DFT results

zinc-blende CdSe (No. 216), -1.5% uniaxial deformation along [001] | bond-order (force field) | lowest optical-branch frequency at the BZ center (negative for an imaginary mode): 226.7 1/cm
ordered CuGa0.5Al0.5O2 (No. 164), +3% isotropic strain within the (0001) plane | r2SCAN | lowest optical-branch frequency at the BZ center (negative for an imaginary mode): 61.84 1/cm
Ca2OI2 (No. 65) | PBEsol | lowest optical-branch frequency at the BZ center (negative for an imaginary mode): -55.77 1/cm
w-BN (No. 186), -1.5% uniaxial deformation along [11-20] | PBEsol | lowest optical-branch frequency at the BZ center (negative for an imaginary mode): 468.7 1/cm | orientationally averaged electronic relative permittivity εr,∞: 4.639; vs experiment: unstrained BN (phase not stated): electronic permittivity = 4.5
NbAl2 (No. 139), under an applied pressure of 6 GPa | PET-OMAD-S (machine-learned potential) | lowest optical-branch frequency at the BZ center (negative for an imaginary mode): 257.9 1/cm
1T-TaS2 (No. 164), +1% strain along [1-100], no Poisson relaxation | PBE+D3(BJ) | lowest optical-branch frequency at the BZ center (negative for an imaginary mode): 224.2 1/cm
CsNbSe3 (No. 221) | SevenNet-0 (machine-learned potential) | lowest optical-branch frequency at the BZ center (negative for an imaginary mode): -143.8 1/cm
rutile TiO2 (P42/mnm), -3% biaxial strain in the (100) plane | rigid-ion Morse (force field) | lowest optical-branch frequency at the BZ center (negative for an imaginary mode): 222.4 1/cm
InB2AlN4 (P3m1) | PET-OMAD-S (machine-learned potential) | lowest optical-branch frequency at the BZ center (negative for an imaginary mode): 103.0 1/cm
cubic Laves phase MgCu2, under an applied pressure of 20 GPa | SevenNet-l3i5 (machine-learned potential) | lowest optical-branch frequency at the BZ center (negative for an imaginary mode): 84.13 1/cm
Sb2Te3 (R-3m), +1% biaxial strain in the (0001) plane | PBE+D3(BJ) | lowest optical-branch frequency at the BZ center (negative for an imaginary mode): 51.81 1/cm
Ga3Li (Pm-3m), -2.4% biaxial strain in the (111) plane | PBE | lowest optical-branch frequency at the BZ center (negative for an imaginary mode): 91.56 1/cm
ordered CdS0.5Se0.5 (No. 160) | PET-OMat-S (machine-learned potential) | lowest optical-branch frequency at the BZ center (negative for an imaginary mode): 38.01 1/cm
BaSe2 (No. 139) | r2SCAN | lowest optical-branch frequency at the BZ center (negative for an imaginary mode): 54.84 1/cm
ordered Cd0.5Hg0.5Te (No. 156), +1% isotropic strain within the (0001) plane | Stillinger-Weber (force field) | lowest optical-branch frequency at the BZ center (negative for an imaginary mode): 45.20 1/cm
2H-WTe2 (P63/mmc) | r2SCAN+rVV10 | lowest optical-branch frequency at the BZ center (negative for an imaginary mode): 21.39 1/cm